Calculated properties

crystal, space group, functional, remark, magnetization M [μB/atom]
RuSn₇Ag₁₆Te₈S₁₆, P1, r2SCAN+rVV10, -, 0.00
Ir₂Y₅Te₂, Cmce, r2SCAN+rVV10, the magnetic order is undecided, 0.11
NbCr₂O₆, P4₂/mnm, DFT (r2SCAN), -, 0.56
TiNaRbO₃, C2/c, DFT (r2SCAN), -, 0.00
Er2AsBr2, P-3m1, r2SCAN+rVV10, 4f moments left out, 0.00
Ni₁₅Co₄Ge, P4/mmm, DFT (r2SCAN), the magnetic order is undecided, 0.89
Cr3(PO4)2, P21/c, r2SCAN+U, -, 0.00
Hf₅Se₄, I4/m, DFT (r2SCAN), -, 0.00
orthorhombic CrPrO₃, -, r2SCAN+rVV10, 4f moments left out, 0.00
SrBi2Nb2O9, Cmc21, hybrid DFT (HSE06), -, 0.00
CsCl-type CdSr, -, DFT (r2SCAN), -, 0.00
YHf3N4, Pm-3m, r2SCAN+rVV10, -, 0.00